With r2SCAN+SOC, we obtain for orthorhombic In₂AuPt₂La₃Mg(110) surface [Amm2, No. 38] (8.0 Å slab) a work function of 3.1 eV.

With hybrid DFT (HSE06), we obtain for orthorhombic Ir₂Si(100) surface [Pnma, No. 62] (13.1 Å slab) a work function of 4.9 eV.

With DFT (r2SCAN), we obtain for orthorhombic Hf₂ScCaN₄(110) surface [Imma, No. 74] (9.1 Å slab) a work function of 2.0 eV.

With vdW-DF, we obtain for tetragonal Au₄RhY₅(101) surface [P4/mmm, No. 123] (10.3 Å slab) a work function of 2.9 eV.

With MS1, we obtain for rhombohedral CuPdBaSi(11-20) surface [R3m, No. 160] (4.2 Å slab) a work function of 2.7 eV.

Calculations on the (110) surface of InSn3Se4 [P4/mmm] (8.9 Å film) with DFT (r2SCAN) yield a work function of 4.2 eV.

With DFT (PBEsol), we obtain for tetragonal Mn₅MoV₄(110) surface [P4/mmm, No. 123] (4.0 Å slab) a work function of 4.7 eV.

With PBEsol+SOC, we obtain for monoclinic Al₃Ga₈(100) surface [C2/m, No. 12] (8.5 Å slab) (remark: doubtful: the cells may differ in a second way, such as a distortion that only some of them made, so their differences needn't come from the stated change) a work function of 4.3 eV.

With r2SCAN+SOC, we obtain for the (100) surface of WIr3 [Pmmn] (8.7 Å film) a work function of 5.4 eV.

With DFT-LDA, we obtain for orthorhombic Sn₂InAg₃(010) surface [Cmcm, No. 63] (12.8 Å slab) a work function of 4.5 eV.

Calculations on monoclinic SnAg₅(100) surface [C2/m, No. 12] (9.5 Å slab) with DFT (PBEsol) yield a work function of 4.6 eV.

With r2SCAN+SOC, we obtain for the (110) surface of Ba4AuAg2 [C2/m] (13.8 Å film) a work function of 2.3 eV.

Calculations on the (010) surface of NiAgSe3 [C2/m] (11.6 Å film) with hybrid DFT (HSE06) yield a work function of 5.2 eV.

Calculations on orthorhombic CuRh₅Y₆(010) surface [Cmmm, No. 65] (7.2 Å slab) with DFT (PBEsol) yield a work function of 3.6 eV.

Calculations on hexagonal Mo₂CrCN₂(11-20) surface [P-6m2, No. 187] (7.0 Å slab) with hybrid DFT (HSE06) yield a work function of 4.5 eV.

Calculations on trigonal In₃Ni₂(11-20) surface [P-3m1, No. 164] (4.4 Å slab) with r2SCAN+rVV10 (remark: doubtful: the k-mesh, or the interpolation on it, may be too coarse) yield a work function of 4.4 eV.

Calculations on a (101) film of FePt4Pd (about 11 Å thick, with Ni for the outermost Pt) with DFT (PBEsol) yield a work function of 4.8 eV.

With DFT-LDA, we obtain for a (11-20) film of AgZnGa (about 9 Å thick, with Au for the outermost Ag) a work function of 4.8 eV.

With EV93, we obtain for the (110) surface of CaYAgAl [F-43m] (5.1 Å film) a work function of 2.8 eV.

Calculations on tetragonal PbCa(110) surface [P4/mmm, No. 123] (12.6 Å slab) with DFT (r2SCAN) yield a work function of 3.2 eV.

Calculations on trigonal In₇Mg₂(0001) surface [P-31m, No. 162] (14.4 Å slab) with DFT (PBEsol) yield a work function of 4.1 eV.

Calculations on the (100) surface of PdAuAgIn [I-4m2] (10.4 Å film) with hybrid DFT (HSE06) yield a work function of 4.3 eV.

Calculations on orthorhombic Cu₂NiSc₃(010) surface [Cmmm, No. 65] (13.4 Å slab) with DFT-LDA yield a work function of 3.7 eV.

With hybrid DFT (HSE06), we obtain for cubic HfGe(001) surface [Fm-3m, No. 225] (21.5 Å slab) a work function of 4.4 eV.